At the TASK level, orthorhombic HgAs2 (No. 33) (remark: doubtful) shows a harmonic mean of the directional hole effective masses of 0.350 m_e.
According to r2SCAN meta-GGA, Zr4MoGa3 (I4/mcm) (at 16 GPa) has a volumetric change of -9.544 %.
According to r2SCAN meta-GGA, rhombohedral MgB2GeO6 (No. 148) has a median optical transition energy E_med of 12.79 eV.
At the r2SCAN meta-GGA level, Ti8NiHg3 (P4/mmm) shows a mass per unit volume of 8.396 g/cm³, a mean nearest-neighbour distance of 2.798 Å, a cell parameter a of 2.934 Å, a lattice parameter c of 23.98 Å and a mean Hg-site bond distance (CN = 12) of 2.991 Å.
According to DFT (PBEsol), triclinic Ni4Pt7 (No. 2) ((010)-plane biaxial strain: -1%) has a cell parameter a of 4.555 Å, a unit-cell parameter b of 4.706 Å, a lattice parameter c of 6.999 Å, a mass per unit volume of 18.02 g/cm³, a mean nearest-neighbour distance of 2.603 Å and a d_min(Pt–first shell) of 2.590 Å.
At the MACE-MPA-0 (machine-learned potential) level, tetragonal GaRh2W (No. 139) shows a c44 of 89.09 GPa, a Poisson's ratio (Voigt–Reuss–Hill average) of 0.354, a polycrystalline longitudinal sound velocity of 5.319 km s⁻¹, a vt (polycrystal) of 2.527 km s⁻¹ and an elastic-constant Debye temperature TD of 347.1 K.
According to r2SCAN meta-GGA, Sr2HgGe (Fm-3m) has a cell parameter a of 7.811 Å, a mass per unit volume of 6.251 g/cm³ and a mean nearest-neighbour distance of 3.382 Å.
At the r²SCAN+rVV10 level, orthorhombic Cd2SeTe (No. 38) (remark: doubtful: two programs disagree under rev-vdW-DF2) shows a mass per unit volume of 6.476 g/cm³ and a lattice parameter c of 13.61 Å.
At the AM05 level, La2Rh4FeSb3 (P-4m2) shows a magnetic moment of 0.31 μ_B/atom.
According to optB86b-vdW, tetragonal PdZrSc2 (No. 123) has an average DOS within approximately ±0.2 eV of the Fermi level of 1.155 states/eV per atom and a Fermi velocity averaged over the Fermi surface of 2.927 10⁵ m/s.
According to rev-vdW-DF2, monoclinic SnGe2SSe5 (No. 8) ((001)-plane biaxial strain: +1.6%) has an average volume per atom of 24.0 Å³ per atom.
At the DFT (PBEsol) level, rhombohedral Cu4Zn2Pt (No. 160) shows an average volume per atom of 12.7 Å³ per atom.
At the DFT (PBEsol) level, tetragonal Zn4BeTe5 (No. 82) shows a harmonic mean of the directional hole effective masses of 0.219 m_e, an arithmetic mean of the Voigt and Reuss shear moduli of 26.65 GPa, an aggregate Young's modulus Y (VRH) of 68.35 GPa, a c11 of 81.91 GPa and a c12 of 33.91 GPa.
According to HSE06 hybrid DFT, tetragonal CrTi4N5 (No. 139) has a magnetic moment of 0.21 μ_B/atom.
According to DFT-LDA, trigonal SnHfS2Te2 (No. 164) ((0001)-plane biaxial strain: -2%) has an average DOS within approximately ±0.2 eV of the Fermi level of 0.221 states/eV per atom.
According to DFT (PBEsol), orthorhombic Zn4RhIrMg2 (No. 38) has an average DOS within approximately ±0.2 eV of the Fermi level of 0.323 states/eV per atom.
At the MACE-MPA-0 (machine-learned potential) level, trigonal CoIrLaO6 (No. 149) shows a c44 of 42.04 GPa, a Poisson's ratio (Voigt–Reuss–Hill average) of 0.356, a polycrystalline longitudinal sound velocity of 4.947 km s⁻¹, a vt (polycrystal) of 2.342 km s⁻¹ and an elastic-constant Debye temperature TD of 332.6 K.
At the BEEF-vdW level, In4BiS3 (I4/mmm) shows an average DOS within approximately ±0.2 eV of the Fermi level of 0.373 states/eV per atom.
According to r2SCAN meta-GGA, orthorhombic Ni2FeTa (No. 38) has an average DOS within approximately ±0.2 eV of the Fermi level of 0.692 states/eV per atom, a spin polarization around the Fermi energy of -45.72 % and a highest spin moment of any atom of 1.999 Bohr magnetons.
According to WC, monoclinic TiZrK2O6 (No. 8) (uniaxial strain ε = +1.6% along [100]) has a computed bandgap of 2.18 eV.
According to MS1, monoclinic B2S2O9 (No. 5) (pressurized to 6 GPa) has a harmonic mean of the directional hole effective masses of 2.329 m_e.
At the r2SCAN meta-GGA level, CdNb2O6 (C2/m) (-3.6% biaxial strain in the (001) plane, other dimensions held) shows a computed minimum direct energy gap of 3.681 eV.
According to PET-OMat-S (machine-learned potential), Ag9InSn2 (P-6m2) has an arithmetic mean of the Voigt and Reuss shear moduli of 12.21 GPa, an aggregate Young's modulus Y (VRH) of 34.65 GPa, a c11 of 88.93 GPa, a c12 of 75.41 GPa, a c13 of 46.18 GPa and a c33 of 127.7 GPa.
According to MACE-MPA-0 (machine-learned potential), monoclinic Al3S4 (No. 12) has an average volume per atom of 17.2 Å³ per atom.